DFT results

Task: estimate the PBEsol result for a neutral Y vacancy in a sheet of YBr3 (32-atom cell).
Answer: net magnetic moment of the simulation cell (spin only) 3 Bohr magnetons and largest local magnetic moment (spin contribution) 0.416 Bohr magnetons